Q: What does r2SCAN meta-GGA give for CrV₃O₆ in #206?
A: The total magnetic moment per atom is 0.00 μB per atom.